Simulation summary

HISS+SOC run on Sc₃Au₂Al₂Zn₂ in Cm, no. 8 (remark: doubtful: it includes the strain energy of another functional's geometry) finished: energy of mixing from Sc3Au2Zn4 and Sc3Au2Al4 in the C2/m structure = -13.91 meV/atom